DFT results

DFT (PBEsol) run on β-Si3N4(0001) with 6.0 NH2/nm² and 6.0 NH/nm², band of the C-C stretch of CH bonded to two C and Hf (mixed with the bend of CH bonded to two C and Hf; the highest in wavenumber of 3 such; one mode per cell) at the reacting site after the step N-H* + Hf(MeCp)2Me(OMe) → N-Hf(MeCp)2(OMe)* + CH4, lateral cell size 1.5 nm² (remark: not checked against measurements; the product may have lower forms; rough, from few k-points) finished: infrared intensity (per cell, summed over both in-plane directions) = 3.5 km/mol
DFT (PBEsol) run on OH-terminated α-cristobalite SiO2(101) with 4.9 single Si-OH groups per nm², band of the torsion of CH3 bonded to N (3 modes per cell) at the reacting site before the step O-Hf(C5H5)(NMe2)2* → O-HfH(C5H5)(NMe2)* + MeN=CH2 (earlier: HfCp(NMe2)3 binds at O-H and loses NMe2 as HNMe2), lateral cell size 1.6 nm² (remark: not checked against measurements; less sure, as it couples to atoms that were held; rough, from few k-points) finished: infrared intensity (per cell, summed over both in-plane directions) = 150 km/mol
DFT (PBEsol) run on hydroxylated α-Al2O3(0001), with 15.3 bridging OH per nm², band of the bend of OH bonded to two Al (the 2nd highest in wavenumber of 3 such; 2 modes per cell) at the reacting site before the step O-H* + SiMe2(NMe2)2 → O-SiMe2(NMe2)* + HNMe2, 1.4 nm² cell (remark: not checked against measurements; less sure, as it couples to atoms that were held; rough, from few k-points) finished: infrared intensity (per cell, summed over both in-plane directions) = 320 km/mol
DFT (PBEsol) run on Si(100)-(2×1):H with one H bonded to each Si of every dimer, band of the bend of SiH bonded to three Si (6 modes per cell) at the reacting site before the step Si-H* + Hf(NEtMe)4 → Si-Hf(NEtMe)3* + HNEtMe, lateral cell size 1.2 nm² (remark: not checked against measurements; rough, from few k-points) finished: infrared intensity (per cell, summed over both in-plane directions) = 1700 km/mol
DFT (PBEsol) run on hydroxylated monoclinic HfO2(001), with 7.6 bridging OH per nm², band of the bend of OH bonded to two Hf (the 3rd highest in wavenumber of 5 such; 4 modes per cell) at the reacting site after the step O-H* + HfCl4 → O-HfCl3* + HCl, 1.1 nm² cell (remark: not checked against measurements; the product may have lower forms; rough, from few k-points) finished: infrared intensity (per cell, summed over both in-plane directions) = 940 km/mol
rev-vdW-DF2 run on hydroxylated wurtzite ZnO(0001) slab carrying 5.6 bridging OH groups per square nanometer, band of the symmetric C-H stretch of CH3 bonded to Si (3 modes per cell) at the reacting site after the step O-H* + SiMe3(NMe2) → O-SiMe3* + HNMe2, lateral cell size 1.1 nm² (remark: not checked against measurements; the slab has an unscreened polarization field; the product may have lower forms) finished: infrared intensity (per cell, field normal to the surface) = 2.8 km/mol
DFT (PBEsol) run on amorphous Si2N2O surface terminated with 1.7 NH2, 3.4 OH and 3.4 NH groups per nm², band of the Si-O stretch of OH bonded to Si (the lower in wavenumber of 2 such; 2 modes per cell), lateral cell size 1.2 nm² (remark: not checked against measurements; one small patch, and a learned potential made the glass; rough, from few k-points) finished: infrared intensity (per cell, summed over both in-plane directions) = 290 km/mol
rev-vdW-DF2 run on (NH2 + H)/AlN(10-10) at full coverage (one NH2 atop each surface Al, one H atop each surface N), band of the antisymmetric C-H stretch of CH3 bonded to N (the higher in wavenumber of 2 such; 3 modes per cell) at the reacting site after the step N-H* + Hf(NMe2)4 → N-Hf(NMe2)3* + HNMe2, lateral cell size 0.9 nm² (remark: not checked against measurements; the product may have lower forms) finished: infrared intensity (per cell, field normal to the surface) = 21 km/mol
DFT (PBEsol) run on otherwise H-covered 3C-SiC(001)-2×1, band of the bend of SiH bonded to two C and Si (the lower in wavenumber of 2 such; one mode per cell) at the reacting site before the step C2H2(g) → C2H2* (at the two atoms of one dimer (bare Si and bare Si)), lateral cell size 1.5 nm² (remark: not checked against measurements; less sure, as it couples to atoms that were held; rough, from few k-points) finished: infrared intensity (per cell, summed over both in-plane directions) = 330 km/mol